Q: What does HSE06 give for ZrIr2Zn (P4/mmm) ((110) in-plane biaxial strain of -1.5%)?
A: The lowest optical phonon frequency at Γ (imaginary shown as negative) is 131.9 1/cm.

Q: What does HSE03 give for MgCdSeS (Pmm2)?
A: The lowest optical phonon frequency at Γ (imaginary shown as negative) is 39.03 1/cm.

Q: What does HSE06 give for Ca2Co3Au (R-3m)?
A: The average DOS within approximately ±0.2 eV of the Fermi level is 0.214 states/eV per atom, the degree of spin polarisation around EF is 16.03 %, the isotropic shear modulus μ (Hill approximation) is 26.24 GPa, the E_Hill is 69.46 GPa, the C11 is 129.2 GPa and the C12 is 41.64 GPa.

Task: estimate the r2SCAN+rVV10 result for Mg3NiPd2 (P4/mmm).
Answer: average volume per atom 15 Å^3/atom

Task: estimate the HSE06 result for LiSr2NTe (P4/mmm).
Answer: calculated E_gap 1.0 eV

Task: estimate the PBEsol result for InGaAl2P4 (P-4m2).
Answer: calculated direct band gap 1.548 eV

Q: What does PET-OMat-S (machine-learned potential) give for Cr3W5 (Im-3m)?
A: The incompressibility is 270 GPa.

Task: estimate the rev-vdW-DF2 result for KNi2Se2 (I4/mmm) (pressure: 4 GPa).
Answer: average DOS within approximately ±0.2 eV of the Fermi level 1.044 states/eV per atom